Calculations on AgPbInS3 in Cm with DFT-PBEsol (remark: without LO-TO splitting) yield a maximum zone-center phonon frequency (no LO-TO splitting) of 303 cm⁻¹.

Calculations on Ag2LiGaF6 in Fm-3m with DFT-PBEsol (remark: without LO-TO splitting) yield a maximum zone-center phonon frequency (no LO-TO splitting) of 555 cm⁻¹.

With PET-MAD-S 1.6 (machine-learned potential), we obtain for LaPdZnGe2 in I-4m2 ((110) in-plane biaxial strain of -1%) (remark: without LO-TO splitting) a maximum zone-center phonon frequency (no LO-TO splitting) of 225 cm⁻¹.

With PBEsol+D3, we obtain for alpha-magnesium chloride in R-3m (strained +3.6% in shear between [1-100] and [11-20]) (remark: without LO-TO splitting) a maximum zone-center phonon frequency (no LO-TO splitting) of 362 cm⁻¹.

With DFT-PBEsol, we obtain for Ga3N2As in P3m1 (remark: without LO-TO splitting) a maximum zone-center phonon frequency (no LO-TO splitting) of 628 cm⁻¹.

With DFT-PBEsol, we obtain for Al2CO (aluminum monoxycarbide) in R-3m (at 6 gigapascals) (remark: without LO-TO splitting) a maximum zone-center phonon frequency (no LO-TO splitting) of 790 cm⁻¹.

With DFT-HSE06, we obtain for LiFeBr4 in I-4 (remark: without LO-TO splitting) a maximum zone-center phonon frequency (no LO-TO splitting) of 301 cm⁻¹.

Calculations on ZrTaV10 in C2/m with MACE-MPA-0 (machine-learned potential) (remark: without LO-TO splitting) yield a maximum zone-center phonon frequency (no LO-TO splitting) of 244 cm⁻¹.

Calculations on C2CdN2S2 in P2_1/c with MACE-MPA-0+D3(BJ) (machine-learned potential) (remark: without LO-TO splitting) yield a maximum zone-center phonon frequency (no LO-TO splitting) of 2144 cm⁻¹.

Calculations on CaLa2Mg in P4/mmm with DFT-PBEsol (remark: without LO-TO splitting) yield a maximum zone-center phonon frequency (no LO-TO splitting) of 208 cm⁻¹.

Calculations on orthorhombic cesium lead bromide (+1.2% strain applied along the [100] axis) with DFT-r2SCAN (remark: without LO-TO splitting) yield a maximum zone-center phonon frequency (no LO-TO splitting) of 148 cm⁻¹.

Calculations on PdF3 in R-3c with DFT-r2SCAN (remark: without LO-TO splitting) yield a maximum zone-center phonon frequency (no LO-TO splitting) of 531 cm⁻¹.

With DFT-PBEsol, we obtain for ordered ZnSn0.5Si0.5As2 in I-42m ((001) in-plane biaxial strain of +1.6%) (remark: without LO-TO splitting) a maximum zone-center phonon frequency (no LO-TO splitting) of 389 cm⁻¹.

With DFT-PBEsol, we obtain for Ti3Au2 in I4/mmm (remark: without LO-TO splitting) a maximum zone-center phonon frequency (no LO-TO splitting) of 272 cm⁻¹.

With DFT (LDA), we obtain for WHf3S8 in P-6m2 (remark: without LO-TO splitting) a maximum zone-center phonon frequency (no LO-TO splitting) of 410 cm⁻¹.

Calculations on Lu3AsS2 in P-3m1 with PET-OMat-S (machine-learned potential) (remark: without LO-TO splitting) yield a maximum zone-center phonon frequency (no LO-TO splitting) of 284 cm⁻¹.

Calculations on Hf2Si2SeS in P4mm (on the lattice of Hf2Ge2SeS) with DFT-PBEsol (remark: without LO-TO splitting) yield a maximum zone-center phonon frequency (no LO-TO splitting) of 326 cm⁻¹.

Calculations on MgMoF6 in R-3 with DFT-PBEsol (remark: without LO-TO splitting) yield a maximum zone-center phonon frequency (no LO-TO splitting) of 669 cm⁻¹.

With DFT-HSE06, we obtain for ordered Hg0.25Zn0.5Cd0.25S0.25Se0.75 in Cm ((001) in-plane biaxial strain of +0.75%) (remark: without LO-TO splitting) a maximum zone-center phonon frequency (no LO-TO splitting) of 266 cm⁻¹.

With PET-MAD-S 1.6 (machine-learned potential), we obtain for TaSc2Ru3 in P4/mmm (remark: without LO-TO splitting) a maximum zone-center phonon frequency (no LO-TO splitting) of 293 cm⁻¹.

Calculations on Mg6Ga3Si2Ge in C2 ((001) in-plane biaxial strain of -2.4%) with DFT-PBEsol (remark: without LO-TO splitting) yield a maximum zone-center phonon frequency (no LO-TO splitting) of 354 cm⁻¹.

Calculations on CaInO2Cl in C2/m with DFT-PBEsol (remark: without LO-TO splitting) yield a maximum zone-center phonon frequency (no LO-TO splitting) of 575 cm⁻¹.

With rVV10, we obtain for TaWSe2Te2 in P3m1 ((0001) in-plane biaxial strain of -1%) (remark: without LO-TO splitting) a maximum zone-center phonon frequency (no LO-TO splitting) of 258 cm⁻¹.

With DFT-PBEsol, we obtain for pyrochlore calcium pyrotantalate (-1.5% strain applied along the [111] axis) (remark: without LO-TO splitting) a maximum zone-center phonon frequency (no LO-TO splitting) of 921 cm⁻¹.

With PET-OMat-S (machine-learned potential), we obtain for CoPdCu2N in P4/mmm (-1.5% biaxial strain in the (001) plane) (remark: without LO-TO splitting) a maximum zone-center phonon frequency (no LO-TO splitting) of 617 cm⁻¹.

Calculations on Mg6ZrTe8 in Fm-3m with PET-OMAD-S+D3(BJ) (machine-learned potential) (remark: without LO-TO splitting) yield a maximum zone-center phonon frequency (no LO-TO splitting) of 282 cm⁻¹.

With rev-vdW-DF2, we obtain for ordered Sn0.75Ge0.25O2 in Pmmm (remark: without LO-TO splitting) a maximum zone-center phonon frequency (no LO-TO splitting) of 761 cm⁻¹.

With SG4, we obtain for TiV2C2 in R-3m (remark: without LO-TO splitting) a maximum zone-center phonon frequency (no LO-TO splitting) of 678 cm⁻¹.

With DFT-PBEsol, we obtain for Co2RhNi3Sc6 in Immm (remark: without LO-TO splitting) a maximum zone-center phonon frequency (no LO-TO splitting) of 293 cm⁻¹.

Calculations on LiHfCu4 in F-43m with PET-OMAD-S (machine-learned potential) (remark: without LO-TO splitting) yield a maximum zone-center phonon frequency (no LO-TO splitting) of 361 cm⁻¹.

Calculations on MgP2O6 in C2/m (on the lattice of MgAs2O6) with DFT-PBEsol (remark: without LO-TO splitting) yield a maximum zone-center phonon frequency (no LO-TO splitting) of 1200 cm⁻¹.

With DFT (LDA), we obtain for Cd2HgS2Te in Imm2 (+1.5% biaxial strain in the (010) plane) (remark: without LO-TO splitting) a maximum zone-center phonon frequency (no LO-TO splitting) of 279 cm⁻¹.